DFT results

| formula | space group | functional | largest atomic moment [μB] | magnetisation [T] | lead of parallel spins over the best other order [meV per magnetic atom] |
|---|---|---|---|---|---|
| monoclinic sodium cobalt pyrophosphate | C2/c, No. 15 | DFT (r2SCAN) | 2.61 | 0.00 | -2 |
| orthorhombic copper manganite | Imma, No. 74 | DFT (r2SCAN) | 3.32 | 0.49 | -13 |